Simulation summary

Crystal  Symmetry  System  Method  Remark  Specific surface energy [J/m^2]  expt.
MgHg2S3  P3m1  (11-20) facet, 8.2 Å film  LAK  doubtful: it includes the strain energy of another functional's geometry  0.4  -
coloradoite (mercury telluride)  -  (110) facet, 4.6 Å film  PW91  doubtful: it includes the strain energy of another functional's geometry  0.1  -
WAl5  P6322  (10-10) surface, 4.3 Å film  DFT-PBE  -  1.9  -
rutile-type ZrO2  P42/mnm  (001) surface, 4.8 Å film  DFT-r2SCAN  doubtful: it includes the strain energy of another functional's geometry  2.3  ZrO2 (amorphous): mean surface energy = 0.7 J/m² (surface enthalpy, derived from calorimetric data)
K4ZnP2  R-3m  (11-20) surface, 11.2 Å film  PET-OMat-S (machine-learned potential)  -  0.3  -
AlCu  Pmmn  (001) facet, 10.3 Å film  DFT-r2SCAN  doubtful: it includes the strain energy of another functional's geometry  1.5  -
Mn3Ga  P63/mmc  (0001) facet, 8.1 Å film  SevenNet-0 (machine-learned potential)  -  1.7  -
Li3Ga2  R-3m  (0001) surface, 4.6 Å film  DFT-PBEsol  -  0.8  -
Al2AsBi  R3m  (11-20) surface, 8.4 Å film  MACE-MPA-0 (machine-learned potential)  -  0.4  -
2H-gallium antimonide  -  (10-10) facet, 14.9 Å film  PBE+D3(BJ)  doubtful: it includes the strain energy of another functional's geometry  0.6  -
c-boron phosphide  -  (110) facet, 4.8 Å film  DFT-PBEsol  -  2.2  -
PdNi  Pmmn  (100) facet, 9.4 Å film  vdW-DF-cx  doubtful: it includes the strain energy of another functional's geometry  2.4  -
IrPt3  P4/mmm  (110) surface, 4.0 Å film  PET-OMat-S (machine-learned potential)  -  2.0  -
Cu2TlSe2  I4/mmm  (100) facet, 3.8 Å film  r2SCAN+SOC  doubtful: it includes the strain energy of another functional's geometry  0.3  -
W2CSi  P-6m2  (11-20) facet, 7.4 Å film  DFT-PBE  doubtful: it includes the strain energy of another functional's geometry  2.6  -
HfNbC2  R-3m  (11-20) facet, 4.8 Å film  DFT-PBE  -  3.4  -
TiGeSi  Fdd2  (100) facet, 3.7 Å film  DFT-r2SCAN  doubtful: it includes the strain energy of another functional's geometry  1.6  -
Au9HgSn2  C2  (100) facet, 13.1 Å film  PBE+D3(BJ)  doubtful: it includes the strain energy of another functional's geometry  1.0  -
LiCoF4  P21/c  (010) facet, 4.8 Å film  DFT-PBE  not the ground state  0.3  -
SnGeSSe  R3m  (11-20) surface, 6.0 Å film  DFT-r2SCAN  -  0.3  -
orthorhombic PtSi  Pnma  (001) surface, 8.9 Å film  DFT-PBE  doubtful: it includes the strain energy of another functional's geometry  1.6  -
ordered PbS0.5Se0.5  Pmn21  (100) facet, 4.3 Å film  DFT (LDA)  doubtful: it includes the strain energy of another functional's geometry  0.3  -
TaAs (tantalum arsenide)  I41md  (100) facet, 5.2 Å film  DFT-PBEsol  doubtful: it includes the strain energy of another functional's geometry  2.6  -
h-BN-type magnesium oxide  -  (11-20) facet, 10.5 Å film  MACE-MPA-0 (machine-learned potential)  -  1.1  MgO (phase not stated): surface energy = 1.2 J/m² (single crystal, effective cleavage initiation energy, approximate mean, precracked and tested at 77 K, double-cantilever beam cleavage)
rock-salt TiC  Fm-3m  (110) surface, 6.1 Å film  vdW-DF2  doubtful: it includes the strain energy of another functional's geometry  3.2  TiC (Fm-3m): mean surface energy = 1.19 J/m² (polycrystal)
CeCo2Si2  I4/mmm  (100) facet, 5.8 Å film  PET-OMat-S (machine-learned potential)  -  1.8  -
InAl2N3  Cmc21  (110) facet, 9.8 Å film  PW91  doubtful: it includes the strain energy of another functional's geometry  1.9  -
RbSn3  P63/mmc  (0001) facet, 8.1 Å film  DFT-PBEsol  -  0.3  -
YSc2InN4  I-4m2  (100) surface, 7.0 Å film  PET-OMAD-S (machine-learned potential)  -  1.1  -
NiAs-type zirconium monotelluride  P63/mmc  (11-20) facet, 3.7 Å film  PET-OMAD-S (machine-learned potential)  -  0.8  -
w-indium nitride  -  (10-10) facet, 9.2 Å film  CHGNet 0.3.0 (machine-learned potential)  -  0.7  -
CeFeSi  P4/nmm  (100) facet, 8.0 Å film  DFT-PBEsol  -  1.6  -